transition-state theory on rev-vdW-DF2//r²SCAN+rVV10 run on amorphous SiO2 with 4.1 OH per nm², reaction O-H* + Ru(acac)3 → O-Ru(acac)2* + Hacac (Ru(acac)3 = tris(acetylacetonato)ruthenium) at a full inhibitor layer of acetic acid (bound by AcOH + OH* → C2H3O2* + H2O; 3.4 per nm²), 1.45 nm² cell, gas at 10 Pa (remark: not checked against measurements; an unconfirmed saddle; crowded by its periodic images; one patch of a glass that a learned potential made; the slab has a lower form; with estimated vibrations) finished: Arrhenius activation energy for reaction from the adsorbed state (250 °C) = 2.45 eV, log10(k/s⁻¹) from the adsorbed state at 250 °C = -13.1